First-principles data

r²SCAN+rVV10 predicts that Ti3Fe3Ir3InGa2 [Imm2] has an E_mix (ref. TiFeIrGa and TiFeIrIn, both F-43m) of 10.34 meV/atom.